Compound & Symmetry & Method & Result & expt. \\
\hline
Rh$_2$Pt$_2$Au & I4/mmm, #139 & r²SCAN & density 17.45 g/cm³; energy above competing phases 34 meV/atom; cohesive energy 5.10 eV/atom; states at Fermi level 1.01 per eV per atom & - \\
ThNi$_2$Sb$_2$ & P4/nmm, #129 & r²SCAN & density 9.97 g/cm³; energy above competing phases 106 meV/atom; cohesive energy 4.67 eV/atom; states at Fermi level 0.41 per eV per atom & - \\
CrOCl$_2$ & Immm, #71 & r2SCAN+U+rVV10 & density 3.25 g/cm³; energy above competing phases 111 meV/atom; states at Fermi level 0.15 per eV per atom & - \\
Th2UPt7 & I4/mmm & r²SCAN & density 17.37 g/cm³; energy above competing phases 10 meV/atom; cohesive energy 6.85 eV/atom; states at Fermi level 0.30 per eV per atom & - \\
Cs$_2$NaRhI$_6$ & Fm$\bar{3}$m, #225 & r2SCAN+rVV10 & density 4.95 g/cm³; energy above competing phases 50 meV/atom; cohesive energy 2.83 eV/atom & - \\
K$_3$TlI$_4$ & Pm$\bar{3}$m, #221 & r2SCAN+rVV10 & density 4.03 g/cm³; energy above competing phases 4 meV/atom; cohesive energy 2.81 eV/atom & - \\
AcAuH2 & Fm-3m & r2SCAN+rVV10 & density 10.97 g/cm³; energy above competing phases 178 meV/atom; cohesive energy 3.61 eV/atom; states at Fermi level 0.16 per eV per atom & - \\
Mg2SnO4 & P4122 & r²SCAN & density 4.76 g/cm³; energy above competing phases -11 meV/atom; cohesive energy 5.09 eV/atom & Mg2SnO4 (Fd-3m): density = 4.74 g/cm³ \\